Task: estimate the PET-OMAD-S (machine-learned potential) result for In<sub>2</sub>Ga<sub>2</sub>BAs<sub>5</sub> [I-4m2] (+4.5% uniaxial deformation along [110]).
Answer: frequency of the lowest Γ-point optical mode (negative values denote imaginary frequencies) 45.34 cm⁻¹